The reaction Al-O + NH3 → Al-NH2 + H-O of one molecule with one Al-O bond in vitreous LaAlO$_{3}$ (at one 1.78 Å bond picked for a low transition state, with the attacked Al bonded to 4 O, and the leaving O to 2 Al and 2 La at angles of 99°, 109° and 136° to the bond, with the molecule beside it, before it reacts) was studied in r²SCAN+rVV10 (remark: a learned potential made the glass; other bonds change too), where its Al–O distance (attacked atom to leaving atom) equals 3.26 angstrom, its distance between the attacked Al and the N of the molecule equals 2.10 angstrom, its N(molecule)–H(transferred) distance equals 1.04 angstrom and its O(leaving)–H(transferred) distance equals 1.94 angstrom.

The reaction Al-O + NH3 → Al-NH2 + H-O of one molecule with one Al-O bond in amorphous Al3O3N (at one 1.98 Å bond picked as typical, with the attacked Al bonded to 3 O and 2 N, and the leaving O to 3 Al at angles of 88° and 123° to the bond, in the product) was studied in r²SCAN+rVV10 (remark: a learned potential made the glass; other bonds change too), where its Al–O distance (attacked atom to leaving atom) equals 3.94 angstrom, its distance between the attacked Al and the N of the molecule equals 2.01 angstrom, its N(molecule)–H(transferred) distance equals 1.97 angstrom and its O(leaving)–H(transferred) distance equals 0.97 angstrom.